Simulation summary

According to PET-OMAD-S (machine-learned potential), IrRh in P-6m2 has a bulk modulus B0 of 332 GPa.
At the vdW-DF2 level, Zn3In3As2PTe3 in Cm shows a formation energy per atom of -0.36 eV atom⁻¹.
According to PBEsol, Mg2CdCuS4 in R3m has a computed electronic band gap of 0.00 eV.
At the HSE06 level, CoGe2 in I4/mcm shows a volume per atom of 13.4 A^3/atom.